Calculated properties

the antiphase boundary on (3 1 0) with displacement vector 1/2[1 -1 1] in CsCl-type RuAl by r²SCAN (remark: not checked against measurements) => antiphase boundary energy 0.697 J/m²